Simulation summary

Crystal  Space group  Theory  Result
SrRu2O6  P-31m  PBE  formation energy -1.48 eV/atom
Ir2SrB2  Fddd  r²SCAN  magnetic moment 0.00 μB/atom
BiNi2Hf5  I4/mcm  r²SCAN  formation energy -0.30 eV/atom
NiNa2N  P2/c  r²SCAN  volume 15.1 Å³/atom